According to r2SCAN, monoclinic Ga₂AlN₃ (space group Cm, No. 8) (Cm order with 50% unlike pairs) has a configurational energy relative to the ordered Cm structure containing 44% unlike pairs of -2.429 meV/atom.